Simulation summary

According to DFT (r2SCAN), MoCr4Ru (F-43m) has an electric field gradient V_zz at Mo of 0.00 ×10²¹ V/m², an electric field gradient V_zz at Cr of -1.52 ×10²¹ V/m², a chromium electric field gradient (EFG) asymmetry parameter of 0.00, a size of the Cr NMR quadrupolar coupling C_Q of 5.52 MHz, a highest Cr NQR frequency of 2.76 MHz and an electric field gradient V_zz at Ru of 0.00 ×10²¹ V/m².
According to hybrid DFT (HSE06), trigonal PbV2Cl6 (P-31m, no. 162) has a theoretical energy band gap of 3.38 eV.
At the DFT (r2SCAN) level, CdP4O11 (P-1) shows a r2SCAN gap without SOC of 5.26 eV.
According to r2SCAN+rVV10, monoclinic Rb2MgPu2Se6 (C2/m, no. 12) has an electron effective mass for density of states calculations of 12 m0, a N_C (300 K) of 1.1e+21 cm⁻³, an energy distance to the next-lowest conduction band with the same spin orientation of 0.00 eV, an exchange splitting between the conduction band minima of the two spin channels of 1.39 eV, a hole effective mass m_h* of 3.0 m0 and an effective hole mass for density of states calculations of 2.3 m0.
At the DFT (r2SCAN) level, hexagonal SrY2Zn6 (P6/mmm, no. 191) shows a volume-normalized absorption cross section of a small nanosphere in water (400–700 nm) of 34 μm²/μm³ and a volume-normalized absorption cross section of a small nanosphere in water (700–1350 nm) of 5.0 μm²/μm³.
According to r2SCAN+rVV10 shifted to the HSE06 gap, trigonal ordered Cs1.5Li0.5MgCl4 (P-3m1, no. 164) has a long-wavelength index of refraction of 1.62, an electronic dielectric constant of 2.63, a n(589 nm) of 1.64, a static electronic birefringence of 0.015, a birefringence (λ = 589 nm) of 0.016 and an Abbe number V_d of 51.
According to DFT (r2SCAN), monoclinic Na3Cr2TiSe6 (C2/m, no. 12) has a magnetic moment of 0.58 Bohr magnetons per atom.
According to r2SCAN+U shifted to the HSE06 gap, LiZnNiF6 (P42nm) has a n_o(589 nm) of 1.82 and a n_c(589 nm) of 1.69.
According to DFT (r2SCAN), monoclinic NaCaGeO3(OH) (P2_1, no. 4) has a cell volume per atom of 12.4 Å^3/atom.
According to DFT (r2SCAN), NaTiNbSe4 (Cm) has a theoretical energy band gap of 0.00 eV.
At the r2SCAN + spin-orbit coupling level, C16H12BrNO3 (P-1) shows a valence-band spin splitting of 0.00 meV, a k-linear spin-splitting coefficient of the valence band of 0.00 eV Å, a spin-orbit-induced spin splitting in the conduction band of 0.00 meV and a spin-splitting parameter α of the conduction band of 0.00 eV Å.
At the DFT (r2SCAN) level, MgAl2GeN4 (I-42m) shows an electric field gradient V_zz at N of 3.75 ×10²¹ V/m², a nitrogen electric field gradient (EFG) asymmetry parameter of 0.71, a size of the N NMR quadrupolar coupling C_Q of 1.85 MHz and a highest N NQR frequency of 1.72 MHz.
At the DFT (r2SCAN) level, hexagonal Co2VGe (P6_3/mmc, no. 194) shows an average Bader charge of Co of -0.51 e, an average Bader charge of V of 1.16 e and an average Bader charge of Ge of -0.14 e.
At the r2SCAN+rVV10 level, orthorhombic YAuTe2 (Amm2, no. 38) shows an interband part of Im ε(ω) at a photon energy of 3 eV of 7.8 and an interband part of Im ε(ω) at a photon energy of 5 eV of 9.1.
At the r2SCAN+rVV10 shifted to the HSE06 gap level, monoclinic RuC3O3Br2 (C2/m, no. 12) shows a refractive index at 38° from [001] at a wavelength of 589 nm of 1.99, an index of refraction along b at a wavelength of 589 nm of 1.99 and a refractive index at 589 nm for light polarized at 20° to a of 2.10.
At the DFT (r2SCAN) level, orthorhombic Sc5CAs2 (Pbam, no. 55) shows an interband part of Im ε(ω) at a photon energy of 3 eV of 12 and an interband part of Im ε(ω) at a photon energy of 5 eV of 8.7.